Simulation summary

Task: estimate the PBE result for In2GaAlO6 (space group Cm) (biaxially strained by +2% in the (001) plane).
Answer: mean atomic volume 13 Å3/atom

Q: What does PBEsol give for ordered Sn0.5Si0.5O2 (space group Cmmm) (biaxially strained by -3% in the (001) plane, cell otherwise fixed) (remark: without LO-TO splitting)?
A: The maximum zone-center phonon frequency (no LO-TO splitting) is 915 cm-1.

Task: estimate the PBE result for YGaN2 (space group P4/mmm) (on the lattice of YInN2).
Answer: ⟨v_F⟩ 3.237 10⁵ m/s, polycrystalline shear modulus in the Voigt-Reuss-Hill approximation 73.79 GPa, aggregate Young's modulus Y (VRH) 178.4 GPa, c11 233.8 GPa, c12 6.28 GPa and c13 69.52 GPa

Q: What does PBE+D3(BJ) give for CaIn2 (space group P6_3/mmc) (biaxially strained by +1.5% in the (10-10) plane, cell otherwise fixed)?
A: The calculated band gap E_g is 0.0 eV.